According to PBEsol+SOC, PtNi3 [R-3m] has a magnetic moment of 0.56 Bohr magnetons per atom. Experiment gives Ni0.75Pt0.25 (alloy) a saturation moment per atom of 0.44 μB. At the DFT-PBEsol level, the (110) surface of YZrCo2 [P4/mmm] (4.5 Å film) shows a largest local magnetic moment (spin contribution) of 0.000 μB. According to DFT-r2SCAN, a Pb dopant on an Ag site (PbAg) in TiMo$_5$IrAg [Pmm2, #25] (substituted fraction x = 1/4) has an a-axis lattice constant of 5.014 angstrom, a length of lattice vector b of 5.041 angstrom, a lattice parameter c of 4.995 angstrom, an average nearest-neighbor distance at the 12-coordinate dopant site of 2.864 angstrom and a volumetric strain based on volume per atom of 1.046 %. According to DFT-HSE06, Co substituting for Ir in Ba3Ir4Ge4 [I-42m] (1 in 12) has a mean density of states in a window of roughly ±0.4 eV centred on E$_F$ of 0.451 states/eV per atom. According to DFT-PBEsol, the (010) surface of SnGe4C [Cm] (3.8 Å film) has an E$_{vac}$ − E$_{VBM}$ of 4.72 eV. According to BLYP, the (100) surface of Pb$_2$SeTe [I4$_1$/amd, #141] (6.3 Å thick film) has an electron affinity (EA) of 2.95 eV. At the r²SCAN+D3(BJ)-ATM level, the (11-20) surface of ZnAlPS [R3m] (9.6 Å film) shows an E$_{vac}$ − E$_{VBM}$ of 6.07 eV. At the HISS level, the (100) surface of CdZnS$_2$ [Pna2$_1$, #33] (10.2 Å thick film) (remark: doubtful: it includes the strain energy of another functional's geometry) shows a γ$_{surf}$ of 0.44 J/m². According to DFT-r2SCAN, the (11-20) surface of Cr$_2$SbTe$_6$ [P-31m, #162] (7.0 Å thick film) (remark: not the ground state) has a magnetic moment of 0.56 Bohr magnetons per atom. At the PET-OMat-S (machine-learned potential) level, CaZn2Al2 [I4/mmm] shows a volume per atom of 19.5 Å^3/atom. At the DFT-PBEsol level, the (100) surface of Sn$_4$PSe$_3$ [I4/mmm, #139] (11.6 Å thick film) shows a mean density of states in a window of roughly ±0.2 eV centred on E$_F$ of 0.372 states/eV per atom. At the AM05 level, neutral interstitial Cd (Cd$_{\mathrm{i}}$) in La$_3$CdAlS$_7$ [P6$_3$, #173] (24-atom supercell, elemental reference states) (remark: doubtful: it includes the strain energy of another functional's geometry) shows a defect formation enthalpy ΔH$_f$ of 2.56 eV.